Simulation summary

With r2SCAN, we obtain for Pd8CdTe6 (P1) (distant pair) a density of states within about 0.4 eV of the Fermi energy of 0.470 states/eV per atom.
Calculations on Hf(V) (next to 8 V) in RhV8 (I4/mmm) (1 out of 24) with HSE06 yield a density of states within about 0.4 eV of the Fermi energy of 0.788 states/eV per atom.
With PBEsol, we obtain for Cu(Pt) in PdPt6Ca3B2 (C2/m) (1 out of 18) a density of states within about 0.4 eV of the Fermi energy of 0.255 states/eV per atom.
With PBEsol, we obtain for Tl substituting for Al in YGaAl2 (P4/mmm) (1 in 16) a density of states within about 0.4 eV of the Fermi energy of 0.347 states/eV per atom.
Calculations on RhNbP (Pnma) with PBEsol yield a density of states within about 0.4 eV of the Fermi energy of 0.634 states/eV per atom.
Calculations on PtSrAs (I41md) with PBEsol yield a density of states within about 0.4 eV of the Fermi energy of 0.411 states/eV per atom.
Calculations on Ta substituting for Sc (3-fold site) in Sc4InN3 (P63/mmc) (1 in 24) with r2SCAN+rVV10 yield a density of states within about 0.4 eV of the Fermi energy of 0.245 states/eV per atom.
With r2SCAN-L, we obtain for Ni5Al3 (Pbam) a density of states within about 0.4 eV of the Fermi energy of 0.456 states/eV per atom.